rev-vdW-DF2 gives an ordered monolayer of the thiol C2H6S (R-SH → RS* + ½ H2, R = ethyl) on unmodified cobalt (0001) (4.76 molecules/nm², 1 per cell) (remark: this kind of calculation missed its lab check) a monolayer thickness (from the uncoated surface's top atom to the molecules', not counting H) of 3.5 Å.
rev-vdW-DF2 gives an ordered monolayer of the thiol C2H6S (R-SH → RS* + ½ H2, R = ethyl) on bare Cu(111) (5.21 molecules per nm², 2 per cell) (remark: this kind of calculation missed its lab check; without the metal adatoms that real thiolates bind) a monolayer thickness (from the uncoated surface's top atom to the molecules', not counting H) of 4.1 Å.
rev-vdW-DF2 predicts that an ordered monolayer of the thiol C2H6S (R-SH → RS* + H*, R = ethyl, H* on a surface anion) on bare (101) surface of anatase TiO2 (5.17 molecules/nm², 2 per cell) (remark: this kind of calculation missed its lab check; protons moved, so the layer isn't quite the equation's product) has a monolayer thickness (from the uncoated surface's top atom to the molecules', not counting H) of 4.1 Å.
rev-vdW-DF2 predicts that an ordered monolayer of the carboxylic acid C13H26O2 (R-COOH → RCOO* + H*, R = dodecyl, H* on a surface anion) on ZrO2(-111) (monoclinic, clean surface) (2.25 molecules/nm², 1 per cell) (remark: this kind of calculation missed its lab check) has a monolayer thickness (from the uncoated surface's top atom to the molecules', not counting H) of 7.3 Å.
rev-vdW-DF2 predicts that an ordered monolayer of the silanetriol C8H20O3Si (O-H* + R-Si(OH)3 → O-Si(OH)2R* + H2O, R = octyl) on α-cristobalite SiO2(101) with 4.9 single silanols per nm² (4.9 molecules per nm², 2 per cell) (remark: this kind of calculation missed its lab check; the silanes aren't cross-linked) has a monolayer thickness (from the uncoated surface's top atom to the molecules', not counting H) of 11.7 Å.
rev-vdW-DF2 predicts that an ordered monolayer of the thiol C12H23F3S (R-SH → RS* + ½ H2, R = 12,12,12-trifluorododecyl) on unmodified molybdenum (110) (4.77 molecules/nm², 1 per cell) (remark: this kind of calculation missed its lab check) has a monolayer thickness (from the uncoated surface's top atom to the molecules', not counting H) of 16.2 Å.
rev-vdW-DF2 gives an ordered monolayer of the carboxylic acid C13H23F3O2 (R-COOH → RCOO* + H*, R = 12,12,12-trifluorododecyl, H* on a surface anion) on bare (111)-oriented Cu2O surface (3.23 molecules/nm², 1 per cell) (remark: this kind of calculation missed its lab check; a non-stoichiometric surface may be more stable; protons moved, so the layer isn't quite the equation's product; includes a rearrangement of the surface) a monolayer thickness (from the uncoated surface's top atom to the molecules', not counting H) of 12.6 Å.
rev-vdW-DF2 predicts that an ordered monolayer of the alcohol C12H26O (R-OH → RO* + ½ H2, R = dodecyl) on unmodified tungsten (110) (4.04 molecules/nm², 2 per cell) (remark: this kind of calculation missed its lab check) has a monolayer thickness (from the uncoated surface's top atom to the molecules', not counting H) of 12.6 Å.
rev-vdW-DF2 gives an ordered monolayer of the phosphonic acid C10H6F17O3P (R-PO(OH)2 → RPO3* + H2, R = 1H,1H,2H,2H-perfluorodecyl) on bare (100)-oriented TiN surface (2.8 molecules/nm², 1 per cell) (remark: this kind of calculation missed its lab check) a monolayer thickness (from the uncoated surface's top atom to the molecules', not counting H) of 13.3 Å.
rev-vdW-DF2 predicts that an ordered monolayer of the thiol C12H23F3S (R-SH → RS* + H*, R = 12,12,12-trifluorododecyl, H* on a surface anion) on HfO2(-111) (monoclinic, clean surface) (4.58 molecules/nm², 2 per cell) (remark: this kind of calculation missed its lab check; protons moved, so the layer isn't quite the equation's product) has a monolayer thickness (from the uncoated surface's top atom to the molecules', not counting H) of 14.0 Å.
rev-vdW-DF2 gives an ordered monolayer of the thiol C11H24S (R-SH → RS* + ½ H2, R = undecyl) on unmodified ruthenium (0001) (3.97 molecules/nm², 1 per cell) (remark: this kind of calculation missed its lab check) a monolayer thickness (from the uncoated surface's top atom to the molecules', not counting H) of 12.1 Å.
rev-vdW-DF2 gives an ordered monolayer of the thiol C12H26S (R-SH → RS* + H*, R = dodecyl, H* on a surface anion) on bare rutile SnO2(110) (4.66 molecules per nm², 2 per cell) (remark: this kind of calculation missed its lab check; sensitive to the slab's thickness; the slab's gap closes, so charge may pass between its sides) a monolayer thickness (from the uncoated surface's top atom to the molecules', not counting H) of 13.6 Å.
rev-vdW-DF2 predicts that an ordered monolayer of the thiol C4H10S (R-SH → RS* + ½ H2, R = butyl) on unmodified gold (111) (5.49 molecules/nm², 2 per cell) (remark: this kind of calculation missed its lab check; without the metal adatoms that real thiolates bind; without the herringbone reconstruction) has a monolayer thickness (from the uncoated surface's top atom to the molecules', not counting H) of 6.8 Å.
rev-vdW-DF2 gives an ordered monolayer of the thiol C11H22S (R-SH → RS* + H*, R = undec-10-enyl, H* on a surface anion) on bare α-Al2O3(0001) (5.11 molecules per nm², 1 per cell) (remark: this kind of calculation missed its lab check) a monolayer thickness (from the uncoated surface's top atom to the molecules', not counting H) of 14.8 Å.
rev-vdW-DF2 predicts that an ordered monolayer of the carboxylic acid C7H6O2 (R-COOH → RCOO* + H*, R = phenyl, H* on a surface anion) on WO3(001) (monoclinic, clean surface) (3.69 molecules/nm², 2 per cell) (remark: this kind of calculation missed its lab check; protons moved, so the layer isn't quite the equation's product) has a monolayer thickness (from the uncoated surface's top atom to the molecules', not counting H) of 4.3 Å.
rev-vdW-DF2 predicts that an ordered monolayer of the alkene C4H8 (Si-H* + R-CH=CH2 → Si-CH2CH2R*, R = ethyl) on Si(111), with one H on each top Si atom (3.13 molecules per nm², 2 per cell) (remark: this kind of calculation missed its lab check) has a monolayer thickness (from the uncoated surface's top atom to the molecules', not counting H) of 4.9 Å.